compound & symmetry & system & method & calculated band gap [eV] & expt. \\
\hline
cubic spinel zinc germanate & - & - & HSE06 & 3.47 & Zn2GeO4 (R-3): band gap = 4.68 eV \\
Zn$_2$BiNa$_3$O$_6$ & C2/m, No. 12 & - & HSE06 & 2.96 & - \\
TiNb2O7 & Cm & - & r²SCAN & 2.68 & - \\
GaInHgSe$_2$ & P3m1, No. 156 & - & HSE06 & 1.45 & - \\
BiAuPd$_2$ & Fm-3m, No. 225 & - & r²SCAN & 0.00 & - \\
TiMgB$_4$ & Immm, No. 71 & - & r²SCAN & 0.00 & - \\
KAgBr2 & P4/mmm & - & r²SCAN & 1.65 & - \\
Na$_2$As$_2$SeS$_3$ & P1, No. 1 & - & HSE06 & 2.17 & - \\
NbAcO$_4$ & I4$_1$/a, No. 88 & - & G0W0 with spin-orbit coupling & 6.66 & - \\
NaRbTe & P6$_3$/mmc, No. 194 & - & HSE06+D3 & 2.67 & - \\
Al$_5$Mg$_3$YSi$_3$N$_{12}$ & P1, No. 1 & - & HSE06 & 5.05 & - \\
KSbO$_2$ & C2/c, No. 15 & - & HSE06 & 2.79 & - \\
Y$_2$SI$_2$ & P-3m1, No. 164 & - & LDA & 0.00 & - \\
AlGa$_2$Li$_2$ & R-3m, No. 166 & - & r²SCAN & 0.00 & - \\
thallium hexafluorogermanate & R3, No. 146 & - & HSE06 & 5.82 & - \\
potassium sodium niobate & R3, No. 146 & - & HSE06 & 3.77 & - \\
RuNbH$_6$ & Fm-3m, No. 225 & - & PBE & 0.00 & - \\
PtK$_2$P$_2$ & Cmcm, No. 63 & - & HSE06 & 2.02 & - \\
LuKSe$_2$ & R-3m, No. 166 & - & HSE06 & 2.83 & - \\
MnHgS$_2$ & P-4m2, No. 115 & - & HSE06 & 1.96 & - \\
Sn$_6$SiF$_{16}$ & C2/c, No. 15 & - & HSE06 & 4.77 & - \\
GaTi$_2$ & I4/mcm, No. 140 & - & r²SCAN & 0.00 & - \\
boron monosulfide & P-3m1, No. 164 & - & HSE06 & 3.03 & BS (rhombohedral (r-BS), R-3m): optical gap = 3.1 eV (powder, absorption onset at 400 nm, p-type, UV-vis absorption) \\
Be$_2$B$_2$O$_3$ & I4$_1$/amd, No. 141 & - & HSE06 & 0.58 & - \\
SrBa$_2$SbN & Cmcm, No. 63 & - & HSE06 & 1.38 & - \\
InFeLi$_2$O$_4$ & Pm, No. 6 & - & r²SCAN & 2.29 & - \\
TiSiSe$_4$ & C2/m, No. 12 & start: r²SCAN & GW (G₀W₀@r2SCAN) & 1.35 & - \\
KSbSe2 & C2/c & - & HSE06 & 1.78 & - \\
GaLaSb$_2$ & C222$_1$, No. 20 & - & r²SCAN & 0.00 & - \\
AgCuNa$_4$Sb$_2$ & C2/m, No. 12 & - & r2SCAN+rVV10 & 0.70 & - \\
Bi$_3$Tl$_3$Te$_2$Se$_4$ & P-3m1, No. 164 & - & HSE06 & 0.50 & - \\
MgF2 & Pa-3 & - & HSE06 & 9.32 & MgF2 (P42/mnm): band gap = 12.2 eV \\